First-principles data

the reaction Al(N(CH3)2)3* → Al(N(CH3)2)2* + N(CH3)2* on Al/Ni-terminated NiAl(110) precovered with 3.0 (EtCp) per nm², 1.64 nm² cell / harmonic transition-state theory on optB88-vdW//rev-vdW-DF2 (remark: the same calculation in rev-vdW-DF2 missed its lab check on clean surfaces' barriers; it may split as it lands; the layer rearranges into a higher form than its reference, and a lower one may exist; may be too fast, as any rise to the separated fragments isn't counted) / log10 of the rate constant of the forward reaction in s⁻¹ at 200 °C: -15.1 / log10 of the rate constant of the forward reaction in s⁻¹ at 300 °C: -10.8 / log10 of the rate constant of the forward reaction in s⁻¹ at 400 °C: -7.9
reaction IrCp(CO)2* → Ir(cyclo[CCHCHCHCH])(CO)2* + H* on Ir(111) precovered with 5.6 NH per nm², periodic surface cell of 1.61 square nanometres / harmonic transition-state theory on optB88-vdW//rev-vdW-DF2 (remark: the same calculation in rev-vdW-DF2 missed its lab check on clean surfaces' barriers; the layer rearranges into a lower form than its reference; the layer has a lower arrangement that the search missed; counts from the reactant's rearranged layer; the top may be too high, as its layer is in a higher form than the reactant's; the search may have missed a lower arrangement of the layer; may be too fast, as any rise to the separated fragments isn't counted) / log10 of the rate constant of the forward reaction in s⁻¹ at 200 °C: -1.1 / log10 of the rate constant of the forward reaction in s⁻¹ at 300 °C: 1.3 / log10 of the rate constant of the forward reaction in s⁻¹ at 400 °C: 3.0
the reaction chd* → cyclo[CH2CHCHCHCHCH]* + H* on Mo(110) precovered with 10.7 CO per nm², 1.12 nm² cell, chd: 1,3-cyclohexadiene / harmonic transition-state theory on RPBE//rev-vdW-DF2 (remark: may be too fast, as any rise to the separated fragments isn't counted) / log10 of the rate constant of the forward reaction in s⁻¹ at 200 °C: -25.9 / log10 of the rate constant of the forward reaction in s⁻¹ at 300 °C: -19.7 / log10 of the rate constant of the forward reaction in s⁻¹ at 400 °C: -15.3
the reaction acac* + O* → CH3C(O)CHC(CH2)O* + OH* on Rh(100), acac: acetylacetonate / harmonic transition-state theory on r2SCAN+rVV10//rev-vdW-DF2 (remark: the same calculation in rev-vdW-DF2 missed its lab check on barriers) / base-10 logarithm of the per-site forward rate constant in s⁻¹ at 200 °C and unit coverages: 3.8 / base-10 logarithm of the per-site forward rate constant in s⁻¹ at 300 °C and unit coverages: 5.2 / base-10 logarithm of the per-site forward rate constant in s⁻¹ at 400 °C and unit coverages: 6.2 / 300 °C reverse rate constant per site at unit coverages, log10(k/s⁻¹): 1.6
SiClF* → SiF* + Cl* elementary reaction on Si-terminated ZrSi2 ((021) facet, axes c < a < b) / harmonic transition-state theory on optB88-vdW//rev-vdW-DF2 (remark: the same calculation in rev-vdW-DF2 missed its lab check on barriers; the barrier may be too low, as DFT didn't follow the whole path; the saddle is mainly another motion than the bond's breaking) / log10 of the rate constant of the forward reaction in s⁻¹ at 200 °C: 9.1 / log10 of the rate constant of the forward reaction in s⁻¹ at 300 °C: 9.7 / log10 of the rate constant of the forward reaction in s⁻¹ at 400 °C: 10.0 / 300 °C reverse rate constant per site at unit coverages, log10(k/s⁻¹): 4.1
the reaction Ru(CH2CHCHCH2)(CO)3* → Ru(CH2CHCHCH2)(CO)2* + CO* on Ru(0001) precovered with 10.1 O per nm², 1.59 nm² cell / harmonic transition-state theory on r2SCAN+rVV10//rev-vdW-DF2 (remark: the same calculation in rev-vdW-DF2 missed its lab check on clean surfaces' barriers; a ligand is bound by another atom than usual; the barrier may be too high, as the path starts above the reactants' lowest state; the saddle has no imaginary mode on a rigid slab; may be too fast, as any rise to the separated fragments isn't counted) / log10 of the rate constant of the forward reaction in s⁻¹ at 200 °C: 8.2 / log10 of the rate constant of the forward reaction in s⁻¹ at 300 °C: 9.1 / log10 of the rate constant of the forward reaction in s⁻¹ at 400 °C: 9.7
the reaction Al(CH3)3* → Al(CH3)2* + CH3* on Al-terminated γ-TiAl(110) precovered with 3.7 CH3CH(CH3)O per nm², 1.37 nm² cell / harmonic transition-state theory on RPBE//rev-vdW-DF2 (remark: an adsorbed state may be short-lived; it may split as it lands; the layer rearranges into a higher form than its reference, and a lower one may exist; the search may have missed a lower arrangement of the layer; the barrier may be far too high, as the top wasn't joined to the reactant; no saddle, as the path falls straight to the products; the reactant is unbound in this method, so this means little) / log10 of the rate constant of the forward reaction in s⁻¹ at 200 °C: -9.1 / log10 of the rate constant of the forward reaction in s⁻¹ at 300 °C: -5.9 / log10 of the rate constant of the forward reaction in s⁻¹ at 400 °C: -3.6
CH2CH* → CH2* + CH* on Al-terminated Ni2Al3(10-11) / harmonic transition-state theory on RPBE//rev-vdW-DF2 / log10 of the rate constant of the forward reaction in s⁻¹ at 200 °C: 3.0 / log10 of the rate constant of the forward reaction in s⁻¹ at 300 °C: 5.0 / log10 of the rate constant of the forward reaction in s⁻¹ at 400 °C: 6.3 / 300 °C reverse rate constant per site at unit coverages, log10(k/s⁻¹): -7.0
SiH2I2* → SiH2I* + I* step on Si-terminated CoSi2(111) at a 1,4-diisopropyl-1,4-diazabutadiene (iPr-dad) precoverage of 0.7 nm⁻², 1.49 nm² cell, iPr-dad: 1,4-diisopropyl-1,4-diazabutadiene / harmonic transition-state theory on RPBE//rev-vdW-DF2 (remark: DFT didn't follow the whole path; the reactant is unbound in this method, so this means little) / log10 of the rate constant of the forward reaction in s⁻¹ at 200 °C: 4.2 / log10 of the rate constant of the forward reaction in s⁻¹ at 300 °C: 5.6 / log10 of the rate constant of the forward reaction in s⁻¹ at 400 °C: 6.6
RuCl2* → RuCl* + Cl* on Al/Ru-terminated RuAl(110) / harmonic transition-state theory on r2SCAN+rVV10//rev-vdW-DF2 (remark: the same calculation in rev-vdW-DF2 missed its lab check on barriers; the barrier may be too low, as DFT didn't follow the whole path; the slab's lower magnetic state isn't used) / log10 of the rate constant of the forward reaction in s⁻¹ at 200 °C: 8.4 / log10 of the rate constant of the forward reaction in s⁻¹ at 300 °C: 9.1 / log10 of the rate constant of the forward reaction in s⁻¹ at 400 °C: 9.6 / 300 °C reverse rate constant per site at unit coverages, log10(k/s⁻¹): 6.7
the reaction SiH2SiH2* → 2 SiH2* on Si-terminated Mo3Si(110) precovered with 4.4 Cl per nm², 1.35 nm² cell / harmonic transition-state theory on RPBE//rev-vdW-DF2 (remark: the barrier may be too high, as the path starts above the reactants' lowest state; no saddle was found on the path) / log10 of the rate constant of the forward reaction in s⁻¹ at 200 °C: 6.3 / log10 of the rate constant of the forward reaction in s⁻¹ at 300 °C: 7.6 / log10 of the rate constant of the forward reaction in s⁻¹ at 400 °C: 8.5 / 300 °C reverse rate constant per site at unit coverages, log10(k/s⁻¹): 5.9
reaction Al(Me-amd)Cl* → Al(Me-amd)* + Cl* on Al/Cu-terminated η2-CuAl(001) (axes b < c < a), Me-amd: N,N'-dimethylacetamidinate / harmonic transition-state theory on r2SCAN+rVV10//rev-vdW-DF2 (remark: the same calculation in rev-vdW-DF2 missed its lab check on barriers) / log10 of the rate constant of the forward reaction in s⁻¹ at 200 °C: 0.4 / log10 of the rate constant of the forward reaction in s⁻¹ at 300 °C: 3.0 / log10 of the rate constant of the forward reaction in s⁻¹ at 400 °C: 4.8 / 300 °C reverse rate constant per site at unit coverages, log10(k/s⁻¹): 10.8